DFT results

crystal & case & method & remark & result \\
\hline
the hcp Ru(0001) / fcc Ir(111) junction & the lowest in energy of 3 small samples, listed from the bottom up, strained by up to 0.3%, close-packed rows parallel, with about 25% of the atoms exchanged at random between the two interfacial planes & GGA-PBEsol & the same calculation in r2SCAN missed its lab check; the mixing is imposed, and needn't be stable & Ir-on-Ru work of adhesion (unmixing energy included) 5.98 J/m^2 \\
freestanding (001)-oriented tetragonal HfO2 (P42/nmc) thin film with a thickness of 2 cation layers & 3.6 x 3.6 x 5.2 Å reference cell for hkl, uncovered surfaces, symmetry kept fixed & r2SCAN+rVV10 & not checked against measurements; keeps its phase only while its symmetry is held & σ_surf along the 5.04 Å cell vector (tension-positive convention) 1.86 N/m; surface stress component perpendicular to the 5.04 Å axis (positive in tension) 1.86 N/m; absolute shear surface stress along the 5.04 Å lattice vector 6.28 N/m \\
the gas-phase silylation Pt(acac)2 + SiH4 → Pt(SiH3)(acac) + Hacac & Hacac: acetylacetone (enol), acac: acetylacetonate & ωB97M-V//ωB97X-D3(BJ) & not checked against measurements; a far lower saddle may exist & ΔH_TS (298 K, singlet, step 1 of 2, vs. separated reactants) 109.4 kJ/mol \\
amorphous In-Ga-Zn-O (In:Ga:Zn = 2:3:1) & O atom (bonded to 1 In, 1 Ga and 2 Zn; 3.75 Å from the defect) at an O vacancy (charge +2; the missing O was bonded to 1 In, 2 Ga and 1 Zn; nearest metals Ga at 1.9 Å, Ga at 2.2 Å, Zn at 2.3 Å, In at 2.7 Å and Ga at 3.0 Å) & r2SCAN meta-GGA & not checked against measurements; a learned potential made the glass; without the cell's charged background, about 0.2 eV higher per unit of positive charge; with the core hole its sign may differ & O 1s binding energy shift in the initial-state approximation, relative to the O mean in the pristine film 0.94 eV; initial-state contribution to the O 1s binding energy shift, referenced to the same atom with no defect present 0.90 eV \\
amorphous In-Ga-Zn-O (In:Ga:Zn = 1:3:2) & Zn atom (bonded to 4 O; 2.56 Å from the defect) at interstitial H (charge -1; as a hydroxyl; nearest metals Zn at 2.6 Å, Ga at 2.6 Å, Ga at 2.7 Å, In at 3.3 Å and In at 3.3 Å) & HSE06 on r2SCAN geometries & such values missed their lab check; a learned potential made the glass; metals trap two of the electrons, and in HSE06 such forms are almost never as stable as charge +1 & ⁶⁷Zn quadrupolar coupling constant C_Q -22.0 MHz \\
gas-phase reaction TeCl(SH)⁻ → TeCl + SH⁻ & - & ωB97M-V//ωB97X-D3(BJ) & not checked against measurements & dissociation energy at 0 K 1.91 eV \\
bare Mo(110) & reaction Mo(NtBu)2(NMe2)2 → Mo(NtBu)2(NMe2)* + NMe2* (Mo(NtBu)2(NMe2)2 = bis(tert-butylimido)bis(dimethylamido)molybdenum) at a full inhibitor layer of ethanol (bound by EtOH → C2H5O* + ½ H2; 5.9 per nm²), less one molecule per cell,, 1.54 nm² cell & optB88-vdW//r2SCAN+rVV10 & not checked against measurements; a product has no bond to the surface, and might desorb; the inhibitors move aside, over an unknown barrier; the reference layer relaxed to a lower form & reaction energy with the products still adsorbed, referenced to the separated reactants -0.06 eV \\
monoclinic zirconia & (Al_Zr–H_i) defect complex, charge 0, atom: Al with 6 O at 1.87 to 2.13 Å, part of the defect & HSE06 ΔSCF on r2SCAN geometries & such values missed their lab check, which had only other elements & Al 2p BE shift referenced to the aluminum-on-zirconium defect with charge -1 0.16 eV \\
the aqueous equilibrium [Zr(OH)2(H2O)6]²⁺ + Cl⁻ + H⁺ ⇌ [ZrCl(OH)(H2O)6]²⁺ + H2O & - & r2SCAN-D4/SMD//B3LYP-D4 with 12 explicit outer waters & not checked against measurements, and ωB97M-V/SMD's mean absolute error on binding constants is 1.8 log units & log10(K_eq) at T = 25 °C -2.5 \\
STHs (O-O peroxide defect, q = +2) in a-In-Ga-O (In/Ga = 1/5) & localized within a few Å of an O site at the valence band maximum, originally coordinated by two Ga (1.82, 2.07 Å) and one In (2.08 Å), Fermi level at the CBM, referenced to the pristine film & HSE06 (relaxed in HSE06) & a learned potential made the glass; not checked against measurements, and a related check on crystals missed; one site in one model & formation energy in charge state +2 4.72 eV \\
gaseous IrOF4 & name: tetrafluorooxoiridium & ωB97M-V//ωB97X-D3(BJ) & not checked against measurements; spin-contaminated & EA_v 3.98 eV \\
CuCl2(001) slab & reaction Cu(CH3CN)* + CH3CN(g) → Cu(CH3CN)2* at a top Cu atom (originally bonded to 4 Cl), 1.67 nm^2 surface supercell & rev-vdW-DF2//r2SCAN+rVV10 & not checked against measurements; a lower magnetic state may exist; a state may be metastable; another spin state is close in energy; includes a change of distant moments; its electronic state is in doubt & reaction energy ΔE for taking up the ligand -0.56 eV \\
P-3m1 Pt2Al3(01-12) under a thin melt-quenched TiN layer & layer with 44 atoms nm⁻², mean of 2 structures, cell cross-section 151 Å² & LAK + Boltzmann transport & the same calculation in r2SCAN missed its lab check on pure metals; a learned potential made the layer; so thin a layer can crystallize, which makes the result depend on the cell & diffuse scattering fraction 1 - p (0 for specular scattering) 0.877; one surface's contribution to (ρ − ρ_0)d in a thick film, averaged over all current directions 25.55 μΩ cm nm; thickness-normalized surface resistivity contribution, Δρ·t per surface, thick film, [2-1-10] current direction 19.03 μΩ cm nm; thickness-normalized surface resistivity contribution, Δρ·t per surface, thick film, [01-1-1] current direction 32.08 μΩ cm nm \\
amorphous In-Ga-Zn oxide (In:Ga:Zn = 2:1:2) & O atom (bonded to 2 In and 2 Zn; 3.27 Å from the defect) at interstitial H (charge -1; as H on metal; nearest metals Zn at 1.6 Å, Ga at 1.8 Å, In at 3.0 Å, Zn at 3.5 Å and In at 3.5 Å) & r2SCAN meta-GGA & such values missed their lab check; a learned potential made the glass; usually not the lowest form at this charge; includes a lasting rearrangement of the glass & nuclear quadrupole coupling constant C_Q of ¹⁷O -1.16 MHz; electric-field-gradient (EFG) asymmetry η 0.67 \\
clean Ru(0001) & reaction [C6H6N]* + HfCp2Cl2 → Cl* + [C6H6N]Hf(C5H5)2Cl* (HfCp2Cl2 = dichlorobis(cyclopentadienyl)hafnium) at a full inhibitor layer of aniline (bound by aniline → C6H6N* + ½ H2; 1.9 per nm²), simulation cell cross-section 1.57 nm² & rev-vdW-DF2//r2SCAN+rVV10 & not checked against measurements & TS energy relative to separated reactants -0.51 eV; activation barrier from the adsorbed state 0.31 eV; reaction energy with the products still adsorbed, referenced to the separated reactants -1.13 eV \\
gaseous SiHFCl2 & name: dichlorofluorosilane & ωB97X-D3(BJ) & - & ZPVE 0.424 eV; smallest harmonic wavenumber 182 cm⁻¹; highest harmonic vibrational frequency 2351 cm⁻¹ \\